| Formula | Space group | Case | Method | Remark | Result |
|---|---|---|---|---|---|
| Ag7Cd | Cmmm, #65 | +1% biaxial strain parallel to (010) | DFT (LDA) | doubtful | strain energy 1.205 meV/atom |
| ordered Mg0.75Cd0.25O | Pm-3m, #221 | -1% biaxial strain parallel to (001) | DFT-PBEsol | - | strain energy 2.110 meV/atom; average in-plane stress (σxx + σyy)/2 (tensile > 0) -2.994 GPa |
| Ga4Te2SeS | - | sheet, uniaxially strained by -1% along a shortest lattice vector | DFT-PBEsol | - | strain energy 0.787 meV/atom; 2D uniaxial stress σ (positive in tension) -0.687 N/m |
| Ti2N2O | Cmc2_1, #36 | -1.5% biaxial strain parallel to (010) | DFT-PBEsol | - | strain energy 3.080 meV/atom; average in-plane stress (σxx + σyy)/2 (tensile > 0) -1.866 GPa |
| 4H-silicon carbide | - | +3.6% biaxial strain parallel to (0001) | GFN1-xTB (tight binding) | - | strain energy 41.88 meV/atom; average in-plane stress (σxx + σyy)/2 (tensile > 0) 15.51 GPa |
| TaNbN | P4/nmm, #129 | -1.6% [110] uniaxial strain | SevenNet-0 (machine-learned potential) | doubtful: it relaxed to a cell whose proportions differ from the given one's by over 8% | strain energy 1.769 meV/atom; applied uniaxial stress (σ > 0 for tension) -2.624 GPa |
| GaInAsSb | R3m, #160 | +3% [0001] uniaxial strain | revTPSS | - | strain energy 6.864 meV/atom; applied uniaxial stress (σ > 0 for tension) 2.683 GPa |
| BaSnS2 | P2_1/c, #14 | +2% biaxial strain parallel to (010) | PET-OMat-S (machine-learned potential) | - | strain energy 5.348 meV/atom; average in-plane stress (σxx + σyy)/2 (tensile > 0) 1.295 GPa |
| ordered Hf0.5Zr0.5N | P4mm, #99 | under biaxial strain of +2% in the (001) plane, other dimensions fixed | PET-MAD-S 1.6 (machine-learned potential) | - | strain energy 15.88 meV/atom; average in-plane stress (σxx + σyy)/2 (tensile > 0) 10.10 GPa |
| Sb2S3 | - | sheet, -0.5% biaxial strain in its plane | PET-OMat-S (machine-learned potential) | - | strain energy 0.342 meV/atom; average in-plane stress σ2D (+ tensile, − compressive) -0.415 N/m |
| AlAs (aluminum arsenide) | - | +2.25% shear, axes [110] and [001] | DFT-PBEsol | - | strain energy 1.864 meV/atom; shear stress component 1.156 GPa |
| Y2ScInN4 | R3m, #160 | -2.4% biaxial strain parallel to (11-20) | PET-MAD-S 1.6+D3(BJ) (machine-learned potential) | - | strain energy 17.95 meV/atom; average in-plane stress (σxx + σyy)/2 (tensile > 0) -9.506 GPa |
| ordered GaAs0.875P0.125 | P3m1, #156 | -0.8% biaxial strain parallel to (0001) | GFN1-xTB (tight binding) | - | strain energy 1.257 meV/atom; average in-plane stress (σxx + σyy)/2 (tensile > 0) -1.056 GPa |
| Sr2ZnS3 | Pnma | -1.2% biaxial strain in the (001) plane | PET-OMAD-S (machine-learned potential) | - | strain energy 2.159 meV/atom; average in-plane stress (σxx + σyy)/2 (tensile > 0) -1.296 GPa |
| TiMoSi4 | F222, #22 | +1% [100] uniaxial strain | MACE-MPA-0 (machine-learned potential) | - | strain energy 1.294 meV/atom; applied uniaxial stress (σ > 0 for tension) 2.967 GPa |
| Ba2ZrTiO6 | Fm-3m, #225 | -3.6% [001] uniaxial strain | rigid-ion Morse (force field) | - | strain energy 12.09 meV/atom; applied uniaxial stress (σ > 0 for tension) -8.301 GPa |